We ran r2SCAN+U on Ba3CuRu2O9 [C2/m] and found that its magnetic moment per atom is 0.00 μB per atom.
When monoclinic AuSb2P [Cm] is calculated with r2SCAN meta-GGA, the absorption cross section per unit volume of a small sphere in water from 400 to 700 nm is 9.6 μm²/μm³ and the absorption cross section per unit volume of a small sphere in water from 700 to 1350 nm is 3.7 μm²/μm³.
We ran r2SCAN+rVV10 on monoclinic KAgCu2Te2 [C2/m] and found that its K 3p orbital occupancy per atom is 6.0, its occupied K 3p band center relative to the valence band maximum is -15.07 eV, its Ag 4d orbital occupancy per atom is 9.9, its occupied Ag 4d band center relative to the valence band maximum is -4.98 eV, its Cu 3d orbital occupancy per atom is 9.8 and its occupied Cu 3d band center relative to the valence band maximum is -2.82 eV.
We ran r2SCAN meta-GGA on monoclinic Ag3In2(AsO4)3 [C2/c] and found that its hole effective mass perpendicular to the ab plane is 5.5 mₑ and its a-axis hole effective mass is 15 mₑ.
When cubic Ni2GaO4 [Fd-3m] is calculated with r2SCAN+U, the Im ε_inter at ħω = 0.5 eV is 21, the Im ε_inter at ħω = 0.75 eV is 9.8, the Im ε_inter at ħω = 1 eV is 4.5, the Im ε_inter at ħω = 1.25 eV is 1.1, the Im ε_inter at ħω = 1.5 eV is 5.8 and the Im ε_inter at ħω = 2 eV is 0.68.
When monoclinic La4P2SeCl [P2/m] is calculated with r2SCAN+rVV10, the closest La–P contact distance is 2.90 angstrom, the closest La–Se contact distance is 3.09 angstrom and the closest La–Cl contact distance is 3.13 angstrom.
We ran r2SCAN+rVV10 on orthorhombic LuMnInSe3 [Cmcm] and found that its occupied In 5s band center relative to the valence band maximum is -3.10 eV, its In 5p orbital occupancy per atom is 1.0, its Se 4p orbital occupancy per atom is 4.7 and its occupied Se 4p band center relative to the valence band maximum is -2.70 eV.
We ran r2SCAN meta-GGA on orthorhombic La2Ni5Zn5 [Pmmm] and found that its absorption cross section per unit volume of a small sphere in water from 400 to 700 nm is 21 μm²/μm³ and its absorption cross section per unit volume of a small sphere in water from 700 to 1350 nm is 5.2 μm²/μm³.
When monoclinic Rb2KPuBr6 [P21/c] is calculated with r2SCAN+rVV10, the magnetic moment per atom is 0.50 μB per atom.
When orthorhombic PrPdSn [Pnma] is calculated with r2SCAN meta-GGA, the bulk elastic modulus is 88 GPa.
When monoclinic TiCoPd [C2/m] is calculated with r2SCAN meta-GGA, the density of states at the Fermi level is 0.67 per eV per atom.
When rhombohedral Sc3GaO6 [R-3] is calculated with r2SCAN meta-GGA, the closest Ga–O contact distance is 1.97 angstrom and the closest Sc–O contact distance is 2.05 angstrom.
When monoclinic C17H17ClN2O2 [Pc] is calculated with r2SCAN+rVV10, the enthalpy of formation is -0.10 eV atom⁻¹.
We ran r2SCAN meta-GGA on orthorhombic GaAl14Ge [Amm2] and found that its elastic modulus c11 is 135 GPa, its elastic modulus c12 is 58.4 GPa, its elastic modulus c13 is 61.7 GPa, its elastic modulus c22 is 133 GPa, its elastic modulus c23 is 69.8 GPa and its elastic modulus c33 is 131 GPa.
We ran r2SCAN+U on BiCr2TaO8 [Cmmm] and found that its closest Cr–O contact distance is 1.98 angstrom, its closest Ta–O contact distance is 1.98 angstrom and its closest Bi–O contact distance is 2.06 angstrom.
When triclinic Tl2BeSnF6 [P1] is calculated with r2SCAN meta-GGA, the effective mass of holes at 18° to the ab-plane normal is 1.4 mₑ, the hole effective mass at 13° from [110] is 2.0 mₑ and the hole effective mass at 16° from [1−10] is 5.0 mₑ.